Task: estimate the r²SCAN+rVV10 result for a neutral C atom on Si's site in bare silicon (001) wafer surface, 2×1 reconstructed (cell cross-section 2.36 nm² parallel to the surface).
Answer: average bond length between a C atom in the sixth atomic layer and its host neighbors 2.01 Å and mean length of the C atom's bonds to the host (in the ninth atomic layer) 2.01 Å

Q: What does r²SCAN give for an O atom (bonded to 3 In; 3.61 Å from the defect) at interstitial H (charge -1; as H on metal; nearest metals Zn at 1.7 Å, In at 2.0 Å, Ga at 2.5 Å, Zn at 3.0 Å and In at 3.1 Å) in amorphous InGaZnO_x (In/Ga/Zn molar ratio 4/2/3) (remark: such values missed their lab check; a learned potential made the glass; usually not the lowest form at this charge; includes a lasting rearrangement of the glass)?
A: The oxygen-17 quadrupolar coupling C_Q is 6.18 MHz and the asymmetry η_Q of the quadrupole coupling tensor is 0.23.